{"compound": "Be2CuGaTe4", "space_group": "I-42m", "method": "r2SCAN0", "calculated largest spacing between adjacent energy levels near the Fermi level [eV]": 2.446, "calculated E_gap (HOMO-LUMO) [eV]": 2.446}